Calculations on the band of the skeletal bend at CH bonded to two C and three Mo (the 5th highest in wavenumber of 5 such; one mode per cell) at the reacting site after the step Pt(MeCp)Me3 → Pt(MeCp)Me2* + Me* on clean (110) surface of molybdenum (1.1 nm² cell) with r2SCAN+rVV10 (remark: not checked against measurements; other bonds also changed, which the equation doesn't show; the product may have lower forms) yield an IR band intensity per simulation cell (electric field along the surface normal) of 0.0 km/mol. With r2SCAN+rVV10, we obtain for the reaction As-Se + HCl → As-Cl + H-Se of one molecule with one As-Se bond in As2Se3 with an amorphous structure (at one 2.42 Å bond picked for a low transition state, with the attacked As bonded to 3 Se, and the leaving Se to 2 As at an angle of 105° to the bond, before the molecule comes) (remark: a learned potential made the glass) a net atomic charge on the attacked As (Bader) of 0.52 e and a QTAIM charge of the leaving Se atom of -0.31 e. With r2SCAN on r2SCAN+rVV10 geometries, we obtain for a free-standing (001) film of 6 cation layers cut from polar orthorhombic (Pca21) ZrO2 (polar axis c, 1×2 cell, with 2 × (OH⁻ added on the positive face and H⁺ added on the negative face), doped with 1 La for Zr and 1 interstitial H per 53 Å² cell, dopants in the outermost cation layer at the polarization's negative face) (remark: the same calculation in r2SCAN+rVV10 missed its lab check; includes a rearrangement of a face with the dopants in the middle) a segregation energy E_seg relative to the centre of the film (negative if favourable) of -1.873 eV per La. Calculations on an O atom (neighbours Ga at 1.87 Å (which has 4 O), Ga at 1.94 Å (6 O), Ga at 1.94 Å (3 O); 2.71 Å from the defect) at interstitial H (charge -1; as H on metal; nearest metals Ga at 1.5 Å, Ga at 2.6 Å, Ga at 3.4 Å, Ga at 3.4 Å and Ga at 3.5 Å) in glassy Ga2O3 with LAK ΔSCF on r2SCAN geometries (remark: not checked against measurements; a learned potential made the glass; usually not the lowest form at this charge; without the cell's charged background, about 0.2 eV higher per unit of positive charge) yield an O 1s BE shift vs. mean O BE of the defect-free film of -0.10 eV.